Simulation summary

Formula, Symmetry, Theory, Mean density of states in a window of roughly ±0.4 eV centred on EF [states/eV per atom], Degree of spin polarisation around EF [%], Largest atomic spin magnetic moment [μ_B]
rhombohedral Cr3 Hf1 N7 Ti3, R3m, r2SCAN, 0.259, -33.53, 2.624